{"compound": "Ga2 Ge3 In1 La3 Y3", "space_group": "C2, #5", "method": "HSE06", "calculated band gap [eV]": 0.0}
{"compound": "Ca1 F1 H2 Rb1", "space_group": "P4/mmm, #123", "method": "CAM-B3LYP", "calculated smallest direct gap [eV]": 7.402}